Simulation summary

## HYO₂ [Pmn2₁]
PBE results
volume: 11.7 Å³/atom